- gaseous GeF4(NH2Me): PBE0-D3(BJ) shortest center-to-ligand Ge-F distance 1.718 Å, maximum centre–ligand Ge–F bond distance 1.728 Å, r(Ge-N) between the central atom and the ligand 2.096 Å, IAO partial charge of the central Ge atom 1.92 e, q_Bader(Ge), central atom 2.69 e
- gaseous GeF4(thf)⁻, doublet, in loosely held pieces, anion of: tetrafluoro(tetrahydrofuran)germanium: ωB97X-D3(BJ) minimum internuclear distance r_min(Ge–F) 1.772 Å, Ge–O separation 5.219 Å
- gaseous GeF4(SMe2), name: (dimethyl sulfide)tetrafluorogermanium: ωB97X-D3(BJ) shortest Ge–F bond length (central atom to ligand) 1.724 Å, longest centre–ligand distance r_max(Ge–F) 1.732 Å, Ge–S separation 2.496 Å, narrowest F–Ge–F angle 97 degrees, widest F–Ge–F angle 123 degrees, smallest F–Ge–S bond angle 81 degrees
- gaseous GeF4(SMe2)⁺, doublet, in loosely held pieces, cation of: (dimethyl sulfide)tetrafluorogermanium: ωB97X-D3(BJ) minimum internuclear distance r_min(Ge–F) 1.688 Å, Ge–S separation 4.497 Å
- gaseous GeF4(OMe2), name: (dimethyl ether)tetrafluorogermanium: ωB97X-D3(BJ) shortest Ge–F bond length (central atom to ligand) 1.716 Å, longest centre–ligand distance r_max(Ge–F) 1.723 Å, Ge–O separation 2.165 Å, narrowest F–Ge–F angle 98 degrees, widest F–Ge–F angle 119 degrees, smallest F–Ge–O bond angle 82 degrees